First-principles data

Within optB88-vdW, Ru₂PtNi (P2/m, No. 10) is found to have a computed band gap of 0.00 eV.

Na₃HF₂ (C2/m, No. 12) (uniaxial strain ε = -0.8% along [100]) was studied in PBE, where its computed band gap equals 4.23 eV.

BaSrHfZrO₆ (F4̄3m, No. 216) (in the BaSrHfTiO₆ lattice) was studied in PBEsol, where its computed band gap equals 3.45 eV.

Within PBE, Zr₂N₂O (P2₁/m, No. 11) (initial space group P21/m) is found to have a computed band gap of 1.04 eV.

Within TPSS, MnCo (P-6m2) (-1.5% uniaxial strain along [0001]) is found to have a computed band gap of 0.00 eV.

Within PBEsol, SnSiO4 (C2) (on the lattice of GeSiO4) is found to have a computed band gap of 2.63 eV.

In the lab, unstrained ZrN (NaCl type, Fm-3m) shows a band gap of 0 eV (a metal, no gap). ZrN (P63/mmc) (-0.5% biaxial strain in the (0001) plane) was studied in WC, where its computed band gap equals 0.00 eV.

Within PBE, HfTiSi2 (Pmmm) is found to have a computed band gap of 0.00 eV.

Measurements on unstrained Se (P3121) find a band gap of 1.8 eV (298 K). gray selenium (Se) ((101̄0) plane strained biaxially by -1.6%) was studied in HSE06, where its computed band gap equals 1.20 eV.

TiSnTe (P3m1, No. 156) was studied in PBE, where its computed band gap equals 0.00 eV.

Within HSE06@PBE, YAl₃O₆ (R3, No. 146) (uniaxial strain ε = -2.4% along [0001]) is found to have a computed band gap of 6.89 eV.

Within PBEsol, Cu₂Cd (P6₃/mmc, No. 194) (uniaxial strain ε = +2% along [112̄0]) is found to have a computed band gap of 0.00 eV.